Computed values

At the DFT (r2SCAN) level, intermetallic Ti₃Ni₂Al [#123] shows a bulk modulus K of 144 GPa.